{"formula": "amorphous Si2N2O", "case": "Ga on Si's site, mean over sites", "xc": "HSE06 hybrid DFT", "remark": "this method missed its lab check in oxides; a learned potential made the glass; only 1 of 6 sites gave a value", "vertical (Franck–Condon) -2 → -1 transition level above the VBM [eV]": 3.18, "-2 → -1 charge transition level below the conduction band bottom, atoms fixed in the relaxed structure of charge state -2 [eV]": 1.53}
{"formula": "melt-quenched amorphous As–Te–Se (22 at.% As, 38 at.% Te and 40 at.% Se)", "xc": "r2SCAN+rVV10", "remark": "a learned potential made the glass", "mass density (ρ) [g/cc]": 5.017, "Young modulus [GPa]": 17.525, "mean coordination number ⟨r⟩": 2.292, "mean bond distance [Å]": 2.567, "per-atom formation energy [eV/atom]": 0.046}
{"formula": "melt-quenched amorphous ZrO (atomic ratio Zr:O = 33.3:66.7)", "case": "Agᵢ", "xc": "HSE06 hybrid DFT", "remark": "this method missed its lab check; a learned potential made the glass; often inside a band", "trap level σ over sites (vertical transition +2 → +3, energies from E_v) [eV]": 0.12, "trap level σ over sites (vertical transition +1 → +2, energies from E_v) [eV]": 0.20}
{"formula": "melt-quenched amorphous indium gallium aluminum oxide (In₀.₅₉Ga₀.₂₂Al₀.₁₉O₁.₅)", "xc": "r2SCAN+rVV10", "remark": "a learned potential made the glass", "Cahill–Pohl κ_min at 300 K [W/m·K]": 0.96, "Cahill minimum lattice thermal conductivity κ_min at high temperature [W/m·K]": 1.1, "longitudinal acoustic velocity [km/s]": 5.21, "shear-wave velocity V_S [km/s]": 2.68}
{"formula": "melt-quenched amorphous Si-Ti-O (cation ratio Si:Ti = 95:5)", "xc": "HSE06 hybrid DFT", "remark": "a learned potential made the glass", "computed electronic band gap taking tail states into account [eV]": 5.724}
{"formula": "melt-quenched amorphous Si–As–Te (23 at.% Si, 26 at.% As and 51 at.% Te)", "xc": "r2SCAN with HSE06's shift", "remark": "a learned potential made the glass", "refractive index (1550 nm)": 3.404}
{"formula": "melt-quenched amorphous As–Sb–Te–Se (8 at.% As, 18 at.% Sb, 47 at.% Te and 27 at.% Se)", "xc": "r2SCAN+rVV10", "remark": "a learned potential made the glass; its conductivities tend to be high", "Cahill–Pohl κ_min at 300 K [W/m·K]": 0.24, "Cahill minimum lattice thermal conductivity κ_min at high temperature [W/m·K]": 0.24, "longitudinal acoustic velocity [km/s]": 2.18, "shear-wave velocity V_S [km/s]": 1.17}
{"formula": "a-Fe–Co–P (67 at.% Fe, 10 at.% Co and 23 at.% P)", "xc": "r2SCAN meta-GGA", "remark": "a learned potential made the glass", "mass density (ρ) [g/cc]": 7.181, "mean coordination number ⟨r⟩": 12.225, "mean bond distance [Å]": 2.548, "per-atom formation energy [eV/atom]": -0.141}
{"formula": "melt-quenched amorphous GeO (atomic ratio Ge:O = 33.3:66.7)", "case": "Rh_Ge", "xc": "HSE06 hybrid DFT", "remark": "this method failed its lab check; a learned potential made the glass", "std. dev. of the +1/0 charge transition level (above VBM, over sites) [eV]": 0.19, "std. dev. of the 0/-1 charge transition level (above VBM, over sites) [eV]": 0.21}
{"formula": "melt-quenched amorphous tantalum aluminum niobium hafnium oxide (Al/(Ta+Al+Nb+Hf) = 0.18, Nb/(Ta+Al+Nb+Hf) = 0.16, Hf/(Ta+Al+Nb+Hf) = 0.11)", "xc": "r2SCAN+rVV10", "remark": "a learned potential made the glass; this method failed its lab check; its conductivities tend to be low", "κ_AF at 300 K [W/m·K]": 0.693, "thermal diffusivity α at 300 K [mm²/s]": 0.312}
{"formula": "melt-quenched amorphous tantalum titanium oxide (Ti/(Ta+Ti) = 0.37)", "xc": "r2SCAN+rVV10", "remark": "a learned potential made the glass", "harmonic c_V at 500 K [J/(g K)]": 0.430, "harmonic c_V at 600 K [J/(g K)]": 0.446}
{"formula": "melt-quenched amorphous aluminum hafnium oxide (Hf/(Al+Hf) = 0.14)", "xc": "r2SCAN with HSE06's shift", "remark": "a learned potential made the glass", "computed Tauc gap [eV]": 5.934, "refractive index (633 nm)": 1.751}
{"formula": "melt-quenched amorphous Ge–P–Te–Se (42 at.% Ge, 8 at.% P, 19 at.% Te and 31 at.% Se)", "xc": "r2SCAN meta-GGA", "remark": "a learned potential made the glass", "ε_s": 21.290}
{"formula": "melt-quenched amorphous LaZrON (39.2 at.% La, 4.4 at.% Zr, 34.4 at.% O and 22 at.% N)", "xc": "r2SCAN+rVV10", "remark": "a learned potential made the glass", "harmonic c_V at 100 K [J/(g K)]": 0.171, "harmonic c_V at 150 K [J/(g K)]": 0.234, "harmonic c_V at 200 K [J/(g K)]": 0.275, "harmonic c_V at 250 K [J/(g K)]": 0.301, "harmonic c_V at 300 K [J/(g K)]": 0.319, "harmonic c_V at 400 K [J/(g K)]": 0.340}
{"formula": "amorphous Fe68B32", "xc": "r2SCAN meta-GGA", "remark": "a learned potential made the glass", "harmonic c_V at 100 K [J/(g K)]": 0.218, "harmonic c_V at 150 K [J/(g K)]": 0.330, "harmonic c_V at 200 K [J/(g K)]": 0.405, "harmonic c_V at 250 K [J/(g K)]": 0.456, "harmonic c_V at 300 K [J/(g K)]": 0.490, "harmonic c_V at 400 K [J/(g K)]": 0.532}
{"formula": "melt-quenched amorphous Si₀.₇₉₅C₀.₁₄₈N₀.₀₅₇:H (12 at.% H, density 2.350 g/cm³)", "xc": "r2SCAN+rVV10", "remark": "a learned potential made the glass", "Young modulus [GPa]": 126.804, "mean bond distance [Å]": 2.180, "per-atom formation energy [eV/atom]": 0.130, "pressure (−Tr(σ)/3) [GPa]": -1.116}
{"formula": "melt-quenched amorphous HfLaON (27.9 at.% Hf, 7.4 at.% La, 60.1 at.% O and 4.5 at.% N)", "xc": "r2SCAN+rVV10", "remark": "a learned potential made the glass", "high-frequency dielectric constant ε_∞": 4.46, "ε(0)": 21.7}
{"formula": "amorphous Fe79B11C5Si5", "xc": "r2SCAN meta-GGA", "remark": "a learned potential made the glass", "mass density (ρ) [g/cc]": 7.222, "mean coordination number ⟨r⟩": 12.085, "mean bond distance [Å]": 2.496, "per-atom formation energy [eV/atom]": 0.059}
{"formula": "melt-quenched amorphous Ge–Te–S (48 at.% Ge, 37 at.% Te and 15 at.% S)", "xc": "r2SCAN+rVV10", "remark": "a learned potential made the glass", "high-frequency dielectric constant ε_∞": 18.7, "ε(0)": 38.4}
{"formula": "melt-quenched amorphous Ge–Sb–Te–S (20 at.% Ge, 5 at.% Sb, 27 at.% Te and 48 at.% S)", "xc": "r2SCAN+rVV10", "remark": "a learned potential made the glass; this method failed its lab check; its conductivities tend to be low", "κ_AF at 300 K [W/m·K]": 0.141, "thermal diffusivity α at 300 K [mm²/s]": 0.114}
{"formula": "amorphous B45N45H10 at 2.559 g/cm³", "xc": "r2SCAN+rVV10", "remark": "a learned potential made the glass", "harmonic c_V at 500 K [J/(g K)]": 1.39, "harmonic c_V at 600 K [J/(g K)]": 1.56}
{"formula": "a-Co–B (65 at.% Co and 35 at.% B)", "xc": "r2SCAN meta-GGA", "remark": "a learned potential made the glass", "harmonic c_V at 500 K [J/(g K)]": 0.543, "harmonic c_V at 600 K [J/(g K)]": 0.557}
{"formula": "amorphous W57B31Mo12", "xc": "r2SCAN meta-GGA", "remark": "a learned potential made the glass", "harmonic c_V at 100 K [J/(g K)]": 0.103, "harmonic c_V at 150 K [J/(g K)]": 0.132, "harmonic c_V at 200 K [J/(g K)]": 0.152, "harmonic c_V at 250 K [J/(g K)]": 0.165, "harmonic c_V at 300 K [J/(g K)]": 0.175, "harmonic c_V at 400 K [J/(g K)]": 0.187}
{"formula": "melt-quenched amorphous silicon yttrium oxide (Y/(Si+Y) = 0.06)", "xc": "a learned potential", "mass density (ρ) [g/cc]": 2.322, "number density (ρ_N) [atoms/nm³]": 65.697, "average cation coordination": 4.102}